Calculated properties

## PbSnSeTe in R3m, (11-20) surface, 4.4 Å film
HSEsol results
electron affinity χ: 3.4 eV

## Na6PbO5 in I4mm, No. 107, (100) face, 11.7 Å thin film
DFT-HSE06 results
electron affinity χ: 3.3 eV

## KF in Fm-3m, (001) surface, 21.3 Å film
WC results
electron affinity χ: 0.7 eV

## Sb4Te5Se in Cm, No. 8, (010) face, 8.5 Å thin film
DFT-r2SCAN results
electron affinity χ: 4.1 eV

## In2Sb4Se6Te3, nanosheet
PBE+D3(BJ) results
electron affinity χ: 5.1 eV

## γ-indium(III) sulfide in P-3m1, No. 164, nanosheet, 2 monolayers
PBE+D3 results
electron affinity χ: 6.0 eV

## Sn2SO, nanosheet
r²SCAN+rVV10 results
remark: doubtful
electron affinity χ: 3.6 eV

## wurtzite GaSb in P63mc, (10-10) surface, 14.9 Å film
DFT-HSE06 results
electron affinity χ: 3.8 eV
experiment: GaSb (zinc blende, F-43m): electron affinity = 4.06 eV